Calculated properties

When a C atom (in CH3; bonded to 3 H, and to 2 Mo of the surface) of reacted Hf(MeCp)2Me(OMe) (split into C13H17HfO (on Mo and O) and CH3 (on Mo)) on Mo(110), with half a layer of O in threefold hollows (2×1) (coverage 0.55 per nm²) is calculated with r²SCAN on r²SCAN+rVV10 geometries (remark: other products may be lower), the initial-state Bader charge of C (no core hole) is -0.43 e, the final-state partial charge on C from Bader analysis, including the charge of the core hole is -1.25 e and the Bader electrons gained by the adsorbate upon core-hole creation (overestimates the charge transfer) is 0.58.
When the etch step F(g) → F (on its neighbour Ge), with none of the surface's bonds parted (the first reaction of F• near the Ge-Ge back bond of (*Ge)2GeBr2; once the site has reacted with 1 Br2) on mono-Br-terminated Ge(100)-(2×1) (one Br bonded to each dimer atom) (1.28 nm² surface cell) is calculated with r²SCAN+rVV10 (remark: this method missed its lab check on barriers; a barrierless path may exist; another bond may react more easily; includes the strain of a crowded layer; one ligand starts as a bridge to another atom; semilocal DFT tends to lower or remove radicals' barriers; the etchant has already bound at the start; the saddle may be that of another motion), the transition-state energy relative to the initial state of the path is 0.31 eV and the energy of the TS referenced to the separated reactants is -2.56 eV.
We ran r²SCAN on HSE06 geometries on the N self-interstitial neighboring substitutional Sc on the Al site in AlN (aluminum nitride) (charge +1, spin 1, about Cs symmetry, nucleus: Al with 4 N at 1.86 to 1.94 Å, 4.41 Å from the atom with the most spin) and found that its ²⁷Al quadrupolar coupling constant is -4.31 MHz and its atomic spin population (Voronoi partitioning) is 0.003 electrons.
We ran PBEsol on r²SCAN geometries on amorphous Ti₃₈B₂₅N₃₇ with one added K atom (optimized from starting points in the largest free-volume pockets, avg. over sites) (remark: not checked against measurements; a learned potential made the glass) and found that its dissolution energy relative to bulk K is 1.82 eV.
We ran PBEsol on r²SCAN+rVV10 geometries on Al on the Hf sublattice at the 180° domain boundary on (010) in polar orthorhombic Hf₀.₅Zr₀.₅O₂ (Pca2_1, No. 29) (in-register polar layers, tetragonal pattern unchanged, c-axis alternating cation layers, biaxial strain -1% normal to the polar axis, defect charge -1, non-polar parent-cell position (0, 0, 0), 1 defect/53 Å² of wall) (remark: not checked against measurements; uncorrected for its images' field, which can attract the wall) and found that its absolute difference in defect energy between the two domains is 0.000 eV.
We ran transition-state theory on r²SCAN+rVV10 on the isolated Nb adatom on Ag(111) at an A step (square microfacet) (remark: this method missed its lab check on barriers; the adatom is metastable, as it's lower once it enters or rearranges the surface) and found that its hopping rate per path for step descent at 25 °C is 11 s⁻¹, its hopping rate per path for step descent at 100 °C is 1900 s⁻¹, its hopping rate per path for step descent at 250 °C is 710000 s⁻¹ and its hopping rate per path for step descent at 400 °C is 1.9e+07 s⁻¹.
We ran RPBE + dilute-defect thermodynamics on WSi2 in I4/mmm (0.2 at.% excess Si) (remark: the same calculation in r2SCAN missed its lab check on diffusion in compounds; may not be converged with the cell's size) and found that its Q_eff for basal-plane diffusion via Si vacancies at 300 °C, E_f + E_m is 3.20 eV, its Q_eff for basal-plane diffusion via W vacancies at 300 °C, E_f + E_m is 5.68 eV, its effective activation energy for diffusion in the basal plane via the W antisite-vacancy pair at 300 °C (formation + migration) is 9.36 eV and its in-plane (basal) effective diffusion activation energy for interstitial Si at 300 °C, sum of formation and migration energies is 5.17 eV.
We ran transition-state theory on RPBE with r²SCAN+rVV10's prefactor on a single cobalt adatom on Cu(111) whose surface layer is a quarter Bi (remark: not checked against measurements; the added element's arrangement is assumed) and found that its hop frequency per pathway in the easiest direction at 25 °C is 52000 s⁻¹, its hop frequency per pathway in the easiest direction at 100 °C is 1.8e+06 s⁻¹, its hop frequency per pathway in the easiest direction at 250 °C is 1.1e+08 s⁻¹ and its hop frequency per pathway in the easiest direction at 400 °C is 1e+09 s⁻¹.